DFT results

Formula	Space group	Case	Method	Remark	Result
Ru(CH3C(O)CC(CH3)O) adsorbed on Ru/Si-terminated CsCl-type RuSi(110)	-	-	rev-vdW-DF2	-	minimum bond length from adsorbed-species ruthenium to surface silicon 2.30 Å; nearest-neighbour distance from adsorbate Ru to surface Ru 2.67 Å; minimum bond length from adsorbed-species carbon to surface ruthenium 2.13 Å; minimum bond length from adsorbed-species oxygen to surface ruthenium 2.12 Å; adsorbate Ru–C bond length 2.11 Å; longest carbon-carbon bond length in the adsorbate 1.50 Å
bare NiSi(010), in the setting Pnma, whose b is the shortest axis	-	RuO4 adsorbed, 1.13 nm² cell	transition-state theory on rev-vdW-DF2//r2SCAN+rVV10	not checked against measurements; its electronic state is in doubt; the adsorbed molecule has a nearly broken bond; the slab has a lower form	molecular desorption activation energy from the local Arrhenius slope at 250 °C 6.63 eV; base-10 logarithm of the rate constant for desorption of the intact molecule in s⁻¹ at 150 °C -61.3; base-10 logarithm of the rate constant for desorption of the intact molecule in s⁻¹ at 250 °C -46.2; base-10 logarithm of the rate constant for desorption of the intact molecule in s⁻¹ at 350 °C -35.9; base-10 logarithm of the rate constant for desorption of the intact molecule in s⁻¹ at 450 °C -28.6
near-interfacial H_i defect in an a-HfO2/a-InGa3Zn2O8 stack	-	0.9 Å from interface 1 in a-InGa3Zn2O8, bonded to 1 O for q = +1 and to 1 O for q = -1	TASK	one site in one model; one charge is only metastable; the glass itself may hold the carrier; includes a wider rearrangement of the stack; the H stays a proton, with its electrons on the stack's own atoms; the same calculation in HSE06 missed its lab check	thermodynamic charge-state transition energy (+1/-1) measured from the valence band top of amorphous InGa3Zn2O8 3.23 eV
zinc(II) oxide	No. 186	interstitial H atom at the (10-10) inversion domain boundary (IDB* structure), defect charge of +1	HSE06 on r2SCAN geometries	not checked against measurements	E_seg at the most favorable fault site, negative for attraction to the fault -0.364 eV